First-principles data

Calculations on Ag2CuSnSe4 (space group I-4) with GGA-PBEsol yield a volume of 24.8 Å3/atom.
Calculations on AlPd₂ (space group P6₃/mmc, hexagonal) with GGA-PBEsol yield a DOS near E_F (about ±0.2 eV) of 0.281 states/eV per atom.